First-principles data

Nb₂OF₄ (Im3̄m, cubic); a learned potential, on a structure that the potential relaxed and DFT didn't; V_MLIP (MLIP-relaxed geometry, not DFT-relaxed): 12.36 Å3/atom; formation energy from a machine-learning potential on its own relaxed structure without DFT relaxation: -2.619 eV/atom; MLIP energy above competing phases (MLIP-relaxed structure, no DFT relaxation): 271 meV/atom
Nb₂Pb₂O₇ (Ima2, orthorhombic); a learned potential, on a structure that the potential relaxed and DFT didn't; V_MLIP (MLIP-relaxed geometry, not DFT-relaxed): 13.89 Å3/atom; formation energy from a machine-learning potential on its own relaxed structure without DFT relaxation: -2.262 eV/atom; MLIP energy above competing phases (MLIP-relaxed structure, no DFT relaxation): 55 meV/atom
TiZr₂Te₂ (I4/mmm, tetragonal); a learned potential, on a structure that the potential relaxed and DFT didn't; V_MLIP (MLIP-relaxed geometry, not DFT-relaxed): 23.89 Å3/atom; formation energy from a machine-learning potential on its own relaxed structure without DFT relaxation: -0.766 eV/atom; MLIP energy above competing phases (MLIP-relaxed structure, no DFT relaxation): 91 meV/atom
BiDyO₃ (R3c, rhombohedral); a learned potential, on a structure that the potential relaxed and DFT didn't; V_MLIP (MLIP-relaxed geometry, not DFT-relaxed): 16.01 Å3/atom; formation energy from a machine-learning potential on its own relaxed structure without DFT relaxation: -2.516 eV/atom; MLIP energy above competing phases (MLIP-relaxed structure, no DFT relaxation): 21 meV/atom
Bi₄Rb₄O₁₁F (Pmmm, orthorhombic); a learned potential, on a structure that the potential relaxed and DFT didn't; V_MLIP (MLIP-relaxed geometry, not DFT-relaxed): 15.05 Å3/atom; formation energy from a machine-learning potential on its own relaxed structure without DFT relaxation: -1.265 eV/atom; MLIP energy above competing phases (MLIP-relaxed structure, no DFT relaxation): 108 meV/atom
Cr4TiMoN6 (Pmmn); a learned potential, on a structure that the potential relaxed and DFT didn't; V_MLIP (MLIP-relaxed geometry, not DFT-relaxed): 9.13 Å3/atom; formation energy from a machine-learning potential on its own relaxed structure without DFT relaxation: -0.721 eV/atom; MLIP energy above competing phases (MLIP-relaxed structure, no DFT relaxation): 16 meV/atom
Zr₂PbO₂ (I4/mmm, tetragonal); a learned potential, on a structure that the potential relaxed and DFT didn't; V_MLIP (MLIP-relaxed geometry, not DFT-relaxed): 15.84 Å3/atom; formation energy from a machine-learning potential on its own relaxed structure without DFT relaxation: -2.308 eV/atom; MLIP energy above competing phases (MLIP-relaxed structure, no DFT relaxation): 120 meV/atom
Ru₂AlGd₆N₉ (Immm, orthorhombic); a learned potential, on a structure that the potential relaxed and DFT didn't; V_MLIP (MLIP-relaxed geometry, not DFT-relaxed): 13.31 Å3/atom; formation energy from a machine-learning potential on its own relaxed structure without DFT relaxation: -1.241 eV/atom; MLIP energy above competing phases (MLIP-relaxed structure, no DFT relaxation): 137 meV/atom
GaSb₂ (P3̄m1, trigonal); a learned potential, on a structure that the potential relaxed and DFT didn't; V_MLIP (MLIP-relaxed geometry, not DFT-relaxed): 25.08 Å3/atom; formation energy from a machine-learning potential on its own relaxed structure without DFT relaxation: 0.037 eV/atom; MLIP energy above competing phases (MLIP-relaxed structure, no DFT relaxation): 183 meV/atom
CoFe₅B₂ (Amm2, orthorhombic); a learned potential, on a structure that the potential relaxed and DFT didn't; V_MLIP (MLIP-relaxed geometry, not DFT-relaxed): 9.86 Å3/atom; formation energy from a machine-learning potential on its own relaxed structure without DFT relaxation: -0.156 eV/atom; MLIP energy above competing phases (MLIP-relaxed structure, no DFT relaxation): 45 meV/atom
Sn₂Li (P6/mmm, hexagonal); a learned potential, on a structure that the potential relaxed and DFT didn't; V_MLIP (MLIP-relaxed geometry, not DFT-relaxed): 23.40 Å3/atom; formation energy from a machine-learning potential on its own relaxed structure without DFT relaxation: -0.176 eV/atom; MLIP energy above competing phases (MLIP-relaxed structure, no DFT relaxation): 61 meV/atom
Sc₂O (Pn3̄m, cubic); a learned potential, on a structure that the potential relaxed and DFT didn't; V_MLIP (MLIP-relaxed geometry, not DFT-relaxed): 18.45 Å3/atom; formation energy from a machine-learning potential on its own relaxed structure without DFT relaxation: -1.975 eV/atom; MLIP energy above competing phases (MLIP-relaxed structure, no DFT relaxation): 231 meV/atom